First-principles data

We ran SCAN on MgBeZnSe3 in P3m1 and found that its direction-averaged hole mass mh (harmonic mean) is 0.381 m_e.